Computed values

crystal, symmetry, theory, formation enthalpy [eV atom⁻¹]
Hf3GaC, Pm-3m, HSE06, -0.54